Computed values

crystal	case	theory	remark	stable charge state q at E_F = E_V (amorphous Al₂O₃) [e]	thermodynamically stable charge state for E_F at the a-Al₂O₃ CBM [e]
vacant O site near the boundary between non-crystalline Al₂O₃ and non-crystalline SiO₂	5.2 Å from interface 1 on the amorphous Al₂O₃ side	hybrid DFT (HSE06)	one site in one model; shallow levels aren't counted; a nearby site is lower; a lower state of another sort isn't counted; includes a wider rearrangement of the stack; a lower structure may be missing	2	-2